DFT results

CsRbHCl in R3m, +0.8% biaxial strain in the (0001) plane | GW (G0W0 from PBE) | computed lowest direct bandgap: 5.731 eV
AgAuSn in R-3m | r2SCAN | average volume per atom: 21.8 A^3/atom
L10 MnPd in P4/mmm, +3% uniaxial strain along [001] | LDA | density of states within about 0.4 eV of the Fermi energy: 0.554 states/eV per atom | largest on-site spin moment: 3.584 Bohr magnetons; vs experiment: unstrained MnPd (CuAuI type, P4/mmm): ordered moment 4.4 μB (for Mn, 298 K, neutron diffraction)
Sr₄Ti₃O₁₀ in I4/mmm, +1.6% biaxial strain in the (110) plane, other dimensions held | PBEsol | E(ε) − E(0): 7.270 meV atom⁻¹ | ⟨σ∥⟩ (tension positive): 5.605 GPa
CsCoS₂ in Immm, -1.2% uniaxial strain along [001] | r2SCAN | wavenumber of the lowest-lying optical phonon at the Brillouin zone centre (negative if imaginary): 22.42 cm^-1
SrCaSn₄Se₆ in C2/m | r2SCAN | mh* (harmonic average over directions): 0.162 m_e | Γ-point frequency of the computational cell's topmost phonon branch: 189.9 cm^-1 | formation energy referenced to the Immm phases of CaSn₂Se₃ and SrSn₂Se₃: -2.675 meV atom⁻¹
L12 Pt₃Ag in Pm-3m, +0.8% biaxial strain in the (001) plane | PBEsol | wavenumber of the lowest-lying optical phonon at the Brillouin zone centre (negative if imaginary): 119.3 cm^-1
Cd₂MgS₃ in P6₃mc | r²SCAN+D4 | average volume per atom: 24.2 A^3/atom
Pb₂Ge₂STe₃ in R3m, +1.2% biaxial strain in the (0001) plane | PET-OMat-S (machine-learned potential) (remark: without LO-TO splitting) | highest phonon wavenumber at q = 0 (without LO–TO splitting): 195 cm^-1
KPdS₆Br in P312 | PBEsol | average volume per atom: 25.7 A^3/atom
WSe3 in P21/c | PET-MAD-S 1.6 (machine-learned potential) (remark: doubtful) | wavenumber of the lowest-lying optical phonon at the Brillouin zone centre (negative if imaginary): 21.90 cm^-1
SnPt₂S₄Se₂ in P3m1, -1.5% uniaxial strain along [1-100] | r²SCAN+D3(BJ) | E(ε) − E(0): 2.125 meV atom⁻¹ | longitudinal stress in uniaxial tension (+) or compression (−): -2.152 GPa